{"compound": "tetragonal MnTiN2", "space_group": "I41/amd", "method": "DFT-r2SCAN", "free-carrier plasma energy without interband screening [eV]": 4.95, "minimum Drude plasma frequency over polarization directions [eV]": 2.96, "first (lowest) plasmon energy [eV]": 11.79, "−ε1/ε2 at 633 nm": 0.31, "opaque-surface solar absorptance α_sol [%]": 48, "luminous transmittance T_lum for a 10 nm thin film [%]": 57}